crystal & symmetry & case & functional & mean distance from Pb to its 4 nearest neighbours [Å] \\
\hline
orthorhombic SnPbSi$_4$Ge$_6$ & Pmm2, No. 25 & 1 + 1 superlattice & DFT (PBEsol) & 2.679 \\